Q: What does r2SCAN with hybrid band edges give for amorphous Si0.8Mg0.2O1.8 on GaN (remark: a learned potential made the glass; this method failed a lab check: barrier for electrons)?
A: The ΔEc (insulator relative to the semiconductor) is 3.75 eV.

Q: What does r2SCAN with hybrid band edges give for the GaN/a-LaPO4 interface (remark: a learned potential made the glass; this method failed a lab check: barrier for electrons)?
A: The ΔEc (insulator relative to the semiconductor) is 3.29 eV.

Task: estimate the r2SCAN+rVV10 with HSE06 band edges result for the Au(110)/1L WSi2N4 junction (remark: this method failed a lab check: a barrier's change between two contacts, against spectra).
Answer: barrier height ΦBn 1.30 eV and barrier height ΦBp 1.39 eV

Q: What does r2SCAN+rVV10 with HSE06 band edges give for a fcc Al(110) contact on monoclinic Sb2AsS2(20-1) (remark: this method failed a lab check: a barrier's change between two metals on one substrate)?
A: The barrier height ΦBn is 0.302 eV and the barrier height ΦBp is 0.305 eV.

Q: What does r2SCAN+rVV10 with HSE06 band edges give for YVO4(100) with a Sn(100) overlayer?
A: The barrier height ΦBn is 0.302 eV.

Q: What does r2SCAN+rVV10 with HSE06 band edges give for Im-3m Nb(110) on R-3m B6P(01-12) (remark: this method failed a lab check: a barrier's change between two metals on one substrate)?
A: The barrier height ΦBn is 1.12 eV and the barrier height ΦBp is 2.08 eV.

Q: What does r2SCAN+rVV10 with HSE06 band edges give for a fcc Ni(100) contact on cubic MgS(100) (remark: this method failed a lab check: a barrier's change between two metals on one substrate)?
A: The barrier height ΦBn is 0.645 eV and the barrier height ΦBp is 3.19 eV.

Task: estimate the r2SCAN+rVV10 with HSE06 band edges result for a hexagonal NiSb(10-11) contact on monoclinic Al2O3(100) (remark: this method failed a lab check: a barrier's change between two metals on one substrate).
Answer: barrier height ΦBn 2.60 eV and barrier height ΦBp 4.04 eV

Task: estimate the r2SCAN+rVV10 with HSE06 band edges result for a tetragonal W5Si3(110) contact on cubic BAs(110) (remark: this method failed a lab check: a barrier's change between two metals on one substrate).
Answer: barrier height ΦBn 0.860 eV and barrier height ΦBp 0.895 eV

Task: estimate the r2SCAN with hybrid band edges result for the 4H-SiC/a-Y0.8P0.2O1.7 interface (remark: a learned potential made the glass; this method failed a lab check: barrier for electrons).
Answer: ΔEc (insulator relative to the semiconductor) 0.914 eV

Task: estimate the r2SCAN+rVV10 with HSE06 band edges result for Pnma ZrPtGe(001) on C2/c Y2SiO5(10-1) (remark: this method failed a lab check: a barrier's change between two metals on one substrate).
Answer: barrier height ΦBn 2.29 eV and barrier height ΦBp 4.27 eV

Task: estimate the r2SCAN+rVV10 with HSE06 band edges result for a fcc Al(110) contact on cubic Y2Ti2O7(110) (remark: this method failed a lab check: a barrier's change between two metals on one substrate).
Answer: barrier height ΦBn 0.504 eV and barrier height ΦBp 4.00 eV

Q: What does r2SCAN+rVV10 with HSE06 band edges give for a cubic ErSb(100) contact on tetragonal Ag2BaGeS4(001) (remark: this method failed a lab check: a barrier's change between two metals on one substrate; 4f levels left out)?
A: The barrier height ΦBn is 0.541 eV and the barrier height ΦBp is 1.08 eV.

Task: estimate the r2SCAN+rVV10 with HSE06 band edges result for a hexagonal Tb(0001) contact on rhombohedral InSe(0001) (remark: this method failed a lab check: a barrier's change between two metals on one substrate; 4f levels left out).
Answer: barrier height ΦBn 0.658 eV and barrier height ΦBp 0.466 eV

Task: estimate the r2SCAN+rVV10 with HSE06 band edges result for Fm-3m HfN(100) on Fm-3m SrSe(100), fit 2 (remark: this method failed a lab check: a barrier's change between two metals on one substrate).
Answer: barrier height ΦBn 0.0666 eV and barrier height ΦBp 2.87 eV

Q: What does r2SCAN+rVV10 with HSE06 band edges give for Cmcm TiSi2(010) on P-421m BaSe3(001), fit 2 (remark: this method failed a lab check: a barrier's change between two metals on one substrate)?
A: The barrier height ΦBn is 0.351 eV and the barrier height ΦBp is 1.51 eV.